Calculated properties

According to LDA, intermetallic Sc4CoPd2Zn (space group R-3m, No. 166) has an average DOS within approximately ±0.2 eV of the Fermi level of 0.669 states/eV per atom. According to MS2, Nb3B4 (space group Immm) (+2.4% biaxial strain in the (010) plane) has an average DOS within approximately ±0.2 eV of the Fermi level of 0.294 states/eV per atom. According to LDA, Al5N3As2 (space group Cm, No. 8) has an average DOS within approximately ±0.2 eV of the Fermi level of 0.068 states/eV per atom. At the HSE06 level, Mn2CrGeS6 (space group R3, No. 146) (under uniaxial strain of +1.5% in the [0001] direction) shows an average DOS within approximately ±0.2 eV of the Fermi level of 0.154 states/eV per atom, a spin polarization near the Fermi level of 45.34 % and a maximum local spin moment of 3.826 Bohr magnetons. At the LDA level, intermetallic Pt7Cu (space group Fm-3m, No. 225) (pressure: 5 GPa) shows an average DOS within approximately ±0.2 eV of the Fermi level of 1.174 states/eV per atom. According to HSE06, AgCuSe (space group P63/mmc) (on the lattice of NaCuSe) has an average DOS within approximately ±0.2 eV of the Fermi level of 0.033 states/eV per atom. According to SCAN+rVV10, PbCdSn2Se4 (space group I4/mmm) (on the lattice of PbCdSn2S4) has an average DOS within approximately ±0.2 eV of the Fermi level of 0.064 states/eV per atom. At the PBEsol level, intermetallic WCu7 (space group Fm-3m, No. 225) shows an average DOS within approximately ±0.2 eV of the Fermi level of 1.027 states/eV per atom, a Voigt–Reuss–Hill shear modulus of 59.37 GPa, a Young's modulus (Voigt–Reuss–Hill average) of 160.4 GPa, a c11 of 219.8 GPa, a c12 of 159.2 GPa and a c44 of 92.85 GPa. At the LDA level, intermetallic Zr3NbFe2 (space group P4/mmm, No. 123) (in the Ti3NbFe2 lattice) shows an average DOS within approximately ±0.2 eV of the Fermi level of 0.729 states/eV per atom. According to LDA, intermetallic Ti3Co2Cu (space group P4/mmm, No. 123) has an average DOS within approximately ±0.2 eV of the Fermi level of 1.147 states/eV per atom. According to rev-vdW-DF2, intermetallic Cu2Ni3Sn2 (space group C2/m, No. 12) has an average DOS within approximately ±0.2 eV of the Fermi level of 0.581 states/eV per atom. At the MS0 level, the indium telluride InTe (space group Pm-3m, No. 221) shows an average DOS within approximately ±0.2 eV of the Fermi level of 0.631 states/eV per atom and a mean magnitude of the group velocity on the Fermi surface of 7.982 10⁵ m/s.